Simulation summary

zinc-blende BP, As<sub>i</sub>, chemical potentials referenced to the elemental phases by HSE (remark: a lower state may be missing; not converged with the cell's size; not checked against measurements) -> formation energy with the Fermi level at midgap 9.30 eV, most stable charge state with the Fermi level at midgap 0.00 e, E<sub>f</sub>(q = +1, E<sub>F</sub> = E<sub>VBM</sub>) 8.65 eV, E<sub>f</sub>(q = 0, E<sub>F</sub> = E<sub>VBM</sub>) 9.30 eV, E<sub>f</sub>(q = -1, E<sub>F</sub> = E<sub>VBM</sub>) 10.47 eV
cubic BAs (space group F-43m), interstitial C, with the pure elements as reservoirs by HSE (remark: a lower state may be missing; not checked against measurements) -> formation energy with the Fermi level at midgap 5.76 eV, most stable charge state with the Fermi level at midgap 0.00 e, E<sub>f</sub>(q = +1, E<sub>F</sub> = E<sub>VBM</sub>) 4.97 eV, E<sub>f</sub>(q = 0, E<sub>F</sub> = E<sub>VBM</sub>) 5.76 eV, E<sub>f</sub>(q = -1, E<sub>F</sub> = E<sub>VBM</sub>) 6.79 eV